Calculated properties

crystal  symmetry  theory  transverse speed of sound in a polycrystal [km/s]  elastic Debye temperature [K]
CuS6Sc5Se2  #160  PET-MAD-S 1.6 (machine-learned potential)  2.707  323.5